Compound  Symmetry  Theory  Remark  Formation energy [eV per atom]  measured
orthorhombic disodium trisulfide (Na₂S₃)  Cmc2₁  GGA-PBE  -  -0.67  Na2S3 (phase not stated): formation enthalpy -103.4 kcal/mol, or -0.8968 eV/atom (298 K)
Zn5SeTe4  Imm2  GGA-PBEsol  -  -0.44  -
orthorhombic barium ferroniobate (Ba₂FeNbO₆)  Pmm2  GGA-PBEsol  doubtful: it includes the strain energy of another functional's geometry  -2.59  -
tetragonal SnZnSeTe  P4/mmm  PET-MAD-S 1.6 (machine-learned potential)  -  -0.31  -